DFT results

[r2SCAN] Mg₂Na₂P₃O₉N (space group P2₁3): averaged Na self-IFC = 42 N/m, averaged Mg self-IFC = 181 N/m, averaged P self-IFC = 1002 N/m, averaged O self-IFC = 363 N/m, averaged N self-IFC = 433 N/m
[r2SCAN] IrLaO₃ (space group Pnma): averaged La self-IFC = 184 N/m, averaged Ir self-IFC = 448 N/m, averaged O self-IFC = 181 N/m
[r2SCAN] alpha′-Ag3In (space group Pm-3m): averaged Ag self-IFC = 61 N/m, averaged In self-IFC = 75 N/m
[r2SCAN] Ag2MnSnS4 (space group I-4): averaged Ag self-IFC = 42 N/m, averaged Mn self-IFC = 107 N/m, averaged Sn self-IFC = 217 N/m, averaged S self-IFC = 125 N/m
[r2SCAN] Pb₂BaBrF₅ (space group P4/nmm): averaged Ba self-IFC = 87 N/m, averaged Pb self-IFC = 120 N/m, averaged Br self-IFC = 24 N/m, averaged F self-IFC = 68 N/m
[r2SCAN] CaGaO₄B (space group Ccc2): averaged Ca self-IFC = 130 N/m, averaged Ga self-IFC = 405 N/m, averaged B self-IFC = 629 N/m, averaged O self-IFC = 319 N/m
[r2SCAN+U] hexagonal InFeO₃: averaged Fe self-IFC = 278 N/m, averaged In self-IFC = 245 N/m, averaged O self-IFC = 194 N/m
[r2SCAN] AgPtAsO6 (space group P-31c): averaged Ag self-IFC = 146 N/m, averaged Pt self-IFC = 711 N/m, averaged As self-IFC = 403 N/m, averaged O self-IFC = 231 N/m
[r2SCAN] MgCa₂F₆ (space group P4₂/mnm): averaged Ca self-IFC = 168 N/m, averaged Mg self-IFC = 179 N/m, averaged F self-IFC = 98 N/m
[r2SCAN] SrBON (space group P2₁/c): averaged Sr self-IFC = 125 N/m, averaged B self-IFC = 549 N/m, averaged O self-IFC = 262 N/m, averaged N self-IFC = 425 N/m
[r2SCAN+U] NiMgF₆ (space group R3̄): averaged Mg self-IFC = 157 N/m, averaged Ni self-IFC = 761 N/m, averaged F self-IFC = 170 N/m
[r2SCAN] Cu2HgSiSe4 (space group Pmn21): averaged Cu self-IFC = 61 N/m, averaged Hg self-IFC = 62 N/m, averaged Si self-IFC = 216 N/m, averaged Se self-IFC = 138 N/m